Simulation summary

| compound | space group | system | theory | remark | result |
|---|---|---|---|---|---|
| CoMnO₂ | I-42d, #122 | - | r²SCAN+U | - | net spin moment 0.50 Bohr magnetons per atom |
| TlTmS₂ | R-3m, #166 | (0001) slab, alternate slab termination | r²SCAN+rVV10 | may be polar | specific surface energy 0.95 J m-2 |